* rhombohedral perovskite AlPrO3 (11-20), 5.3 Å film: r2SCAN magnetic moment 0.4 μB per atom